DFT results

Calculations on SnPbGe4 (tin lead germanide) in Imm2 (+4.5% shear strain between [010] and [100]) with DFT-PBEsol yield a lowest optical phonon at the zone centre (negative if imaginary) of 29.51 cm⁻¹. With PBEsol+SOC, we obtain for Cr2MoVN4 (chromium molybdenum vanadium nitride) in P3m1 a density of states within about 0.2 eV of the Fermi level of 0.558 states/eV per atom. With DFT-r2SCAN, we obtain for Na4H2O2BrCl in Pm a static permittivity of 6.5. Calculations on SnGeS4 in P-42c with PET-OMat-S (machine-learned potential) yield a volume of 26.6 Å³ per atom. Calculations on TaW2CN2 in Cm with SevenNet-0 (machine-learned potential) (remark: without LO-TO splitting) yield a top optical phonon of 583 cm⁻¹. Calculations on ordered Mg0.5Zn0.5S0.75Te0.25 in P3m1 (at 6 GPa) with DFT-PBEsol yield a volume of 21.1 Å³ per atom. With DFT-PBEsol, we obtain for HfPtGa2 in Cmcm an energy of formation of -0.74 eV per atom. Calculations on In2NAs in P3m1 (+1.5% biaxial strain in the (10-10) plane) with rSCAN yield a density of states within about 0.2 eV of the Fermi level of 0.172 states/eV per atom and a mean Fermi velocity of 3.851 10⁵ m/s.